Calculated properties

Compound  Space group  Case  Functional  Remark  Result
GaAuZr6  Pm-3  -  r2SCAN meta-GGA  -  cell parameter a 5.495 Å
Ga2CuRh4Mn  P4/mmm  neutral Ga-on-Mn antisite, 32 atoms per supercell  r2SCAN meta-GGA  not the ground state  electronic density of states near the Fermi level (within about 0.4 eV) 0.628 states/eV per atom; spin polarization near the Fermi level 12.18 %; net magnetic moment of the simulation cell (spin only) 13.73 Bohr magnetons; highest spin moment of any atom 3.954 Bohr magnetons
(10-10)-oriented SnCu2Sr surface  P63/mmc  film thickness 7.6 Å  DFT (PBEsol)  doubtful  electronic density of states near the Fermi level (within about 0.2 eV) 0.605 states/eV per atom
α-PbO2-type SnO2  Pbcn  Ru substituting for Sn, 1 in 8  AM05  -  net magnetic moment of the simulation cell (spin only) 2.001 Bohr magnetons
In2FeTi6  P-62m  neutral missing Ti atom (13-fold site), supercell size: 27 atoms, reference: pure elements  TM  doubtful: it includes the strain energy of another functional's geometry  ΔE_f 2.31 eV
(100)-oriented YLaSbO2 surface  I4mm  film thickness 3.9 Å  r2SCAN meta-GGA  -  surface energy γ 0.84 J/m2
FeZnPO5  P-1  neutral missing Fe atom (site 1 of 2), 32 atoms per supercell  DFT (PBEsol)  -  net magnetic moment of the simulation cell (spin only) 4 Bohr magnetons; highest spin moment of any atom 2.947 Bohr magnetons
Al3Ga4MgBa2  C222  Ge on the Ga site (site 3 of 3), site fraction 1/12  r2SCAN meta-GGA  -  substitutional energy -0.25 eV
TiFeP  P-62m  S substituting for P (next to 3 Fe and 6 Ti), 1 in 9  MS-B86bl  -  electronic density of states near the Fermi level (within about 0.4 eV) 0.636 states/eV per atom
AlZr2Hf4As2  Amm2  -  HSE06 hybrid DFT  -  E_f -0.74 eV atom⁻¹
Fe5Co7  P3m1  Ir substituting for Co (site 7 of 7), 14.3% Ir  PBEsol+DMFT  -  largest unscreened (instantaneous) d-shell local moment 2.243 Bohr magnetons
BaSr3Ir8Cu2Sb6  Fmm2  -  PET-OMat-S (machine-learned potential)  -  aggregate shear-wave velocity V_S 1.873 km s⁻¹; θ_D^el 225.0 K